Simulation summary

PBEsol+DMFT gives the (11-20) surface of TiBiSe2 [P-6m2] (3.5 Å film) a largest local d moment surviving at long times in the paramagnet of 0.638 μ_B, a max. instantaneous d moment of 1.623 μ_B and a mass enhancement factor of 1.459.
PBEsol+DMFT gives triclinic W2CuCaO8 [P-1, No. 2] a largest local d moment surviving at long times in the paramagnet of 0.890 μ_B and a max. instantaneous d moment of 0.960 μ_B.